Simulation summary

[r2SCAN+rVV10 with HSE06 band edges] ZnBeTe2 [Pmn2_1], Li incorporated on the Zn sublattice (Li_Zn): (1-/0) defect level above the top of the valence band = 0.06 eV, (1-/0) defect level below the bottom of the conduction band = 2.56 eV